rev-vdW-DF2 run on SiGeC2O8 [P1] (remark: doubtful: it includes the strain energy of another functional's geometry) finished: E_mix (ref. SiCO4 and GeCO4, both Cc) = 9.329 meV atom⁻¹